Computed values

compound, system, functional, remark, "lower bound on log₁₀(r_Cu,ox/r_SiO2) for oxidized Cu at 150 °C", log10(r_ox-Cu/r_SiO2) upper bound (150 °C)
"OH-terminated Cu2O(100) (5.6 bridging groups per nm², a model for native Cu oxide) relative to OH-terminated amorphous SiO2 (4.1 groups per nm²)", "initial uptake of bis(acetylacetonato)dicarbonylruthenium with no inhibitor, p_precursor = 10 Pa", transition-state theory on optB88-vdW//r2SCAN+rVV10 (no better than guessing on published processes), "r2SCAN+rVV10 missed its lab check on sticking probabilities; first steps on ideal surfaces, not a film's selectivity; one patch of a glass that a learned potential made; the limits are for a further step that takes 1 s or no time; the slab has a lower form; this approach missed its lab check on selectivity; uptake on SiO2 is rough; uptake on oxidised Cu is rough", -8.8, -1.2